Calculated properties

rutile SnO₂, Cl_O, in the q = +1 charge state by r2SCAN meta-GGA -> Cl displacement from the ideal lattice site 0.08 Å